We ran r2SCAN meta-GGA on an In atom (bonded to 6 O; 3.60 Å from the defect) at an O vacancy holding two H (charge 0; as two H on metals; the missing O was bonded to 3 In; nearest metals In at 1.9 Å, In at 2.1 Å, In at 2.1 Å, In at 3.7 Å and In at 3.7 Å) in amorphous In-Ga oxide (In:Ga = 3:1) (remark: not checked against measurements; a learned potential made the glass; with the core hole its sign may differ) and found that its initial-state In 1s core-level binding energy shift relative to the In average in the defect-free film is 0.07 eV and its initial-state In 1s core-level binding energy shift relative to the same atom in the defect-free structure is 0.07 eV.
When C$_{\mathrm{i}}$ in hafnium dioxide (Pca2$_1$) is calculated with G₀W₀@r²SCAN + r²SCAN relaxation energies (remark: a lower state may be missing; the host's gap may be too narrow; not converged with the cell's size; not checked against measurements), the (−/0) level relative to the valence band maximum is 3.86 eV and the (2−/−) level relative to the valence band maximum is 3.96 eV.
We ran LAK on r²SCAN geometries on an In atom (bonded to 4 O at 2.07 to 2.16 Å) in amorphous In-Ga-Zn oxide (In:Ga:Zn = 1:4:1) (defect-free, quenched sample 2) (remark: such values missed their lab check, which had only other elements; a learned potential made the glass) and found that its ¹¹⁵In quadrupole coupling C_Q (eQV_zz/h) is 197 MHz.
We ran RPBE on an isolated ruthenium adatom on the (0001) surface of cobalt subjected to 3% tensile biaxial strain (remark: the same calculation in r2SCAN+rVV10 missed its lab check on metal adatoms) and found that its adsorption energy referenced to the isolated gas-phase atom (negative if bound) is -4.238 eV.
We ran ωB97X-D3(BJ) on gaseous BiF4 (name: bismuth tetrafluoride) and found that its Hirshfeld charge of the bismuth atom is 0.97 e, its Hirshfeld atomic charge of each F is -0.24 e, its Hirshfeld spin population on the Bi atom is 0.23 and its Hirshfeld spin population on each F atom is 0.20.
We ran LAK with a full core hole on r²SCAN geometries on an O atom (neighbours Ga at 1.82 Å (which has 4 O), Zn at 1.94 Å (4 O), Zn at 1.98 Å (4 O); 2.89 Å from the defect) at an O vacancy (charge +2; the missing O was bonded to 3 Ga; nearest metals Ga at 2.3 Å, Ga at 2.6 Å, Ga at 2.8 Å, Ga at 2.8 Å and Zn at 2.9 Å) in amorphous phase of In-Ga-Zn-O with 1:3:2 cation stoichiometry (1 eV broadening, energy scale calibrated to ZnO's measured peak) (remark: such values missed their lab check; a learned potential made the glass) and found that its O K-edge absorption threshold (taken at a cross-section of 0.25 Mb) is 532.08 eV, its spectral centroid E$_c$ of the oxygen K-edge absorption in the range 528 to 548 eV is 538.46 eV, its position of the 1st of 2 absorption peaks at the O K edge is 534.5 eV and its energy position of oxygen K-edge XANES peak 2 of 2 is 545.0 eV.
We ran r²SCAN+rVV10 on rescaled rev-vdW-DF2 geometries on one tungsten atom incorporated on the niobium sublattice of NbSi$_2$ at 3.3 Å below the silicon-terminated (10$\bar{1}$2) face (remark: the same calculation in rev-vdW-DF2 missed its lab check on pure metals) and found that its energy to replace one niobium atom with tungsten using the elemental solids as reservoirs is 0.78 eV and its energy of segregation from the corresponding site 4.1 Å deep to this site (negative if favorable) is -0.02 eV.
When a C dangling bond (backed by three C) near the interface of SiO2 on diamond(111) (0.8 Å into the diamond from interface 2, total charge 0, reaction: C• + H2 → C-H + H) is calculated with HSE06 hybrid DFT (remark: one path at one site in one model; not checked against measurements), the E$_{IS}$ − E(DB⁰) − E(H$_2$, gas) is 0.75 eV, the E$_{TS}$ − E(DB⁰) − E(H$_2$, gas) is 0.83 eV, the energy change from the isolated neutral dangling bond and gaseous H$_2$ to the final state is 0.51 eV and the reaction energy from isolated reactants to isolated products is 0.04 eV.
We ran r²SCAN+rVV10 on the etch step HCl(g) → Cl (on 3 W) + H (on 1 O) (HCl splitting its H-Cl bond, starting over W and O) on W(110), with half a layer of O in threefold hollows (2×1) (1.13 nm² cell) (remark: not checked against measurements) and found that its initial-state adsorption energy E$_{ads}$ (negative values indicate binding) is -0.35 eV and its ΔE$_{rxn}$ (separated reactants → product) is -1.26 eV.
When an O atom (bonded to 1 In, 1 Ga and 2 Zn; 2.94 Å from the defect) at an O vacancy holding two H (charge 0; as two H on metals; the missing O was bonded to 1 Ga and 2 Zn; nearest metals Zn at 1.8 Å, Zn at 1.9 Å, Ga at 2.4 Å, Zn at 3.3 Å and Ga at 3.3 Å) in amorphous phase of In-Ga-Zn-O with 1:1:4 cation stoichiometry is calculated with LAK on r²SCAN geometries (remark: such values missed their lab check; a learned potential made the glass), the ¹⁷O NMR quadrupolar coupling parameter C_Q is -3.44 MHz.
When NEt3 adsorbed on bare Mo(110) (coverage 0.89 per nm², intact) is calculated with rev-vdW-DF2 (remark: the same calculation in r2SCAN+rVV10 missed its lab check), the E$_{slab}$+ads − E$_{slab}$ − E$_{ads}$,free is -1.14 eV.
When Ni$_{\mathrm{Ga}}$ in wurtzite gallium(III) nitride (in its lowest form at each charge) is calculated with HSE06 hybrid DFT (remark: not checked against measurements), the relaxation volume in charge state 0 is -0.7 Å^3, the rate of change of formation energy with (001) in-plane biaxial tensile strain at charge 0 is 15 meV/% and the slope of defect formation energy vs. axial tensile strain, uniaxial stress in the [100] direction, q = 0 is 5 meV/%.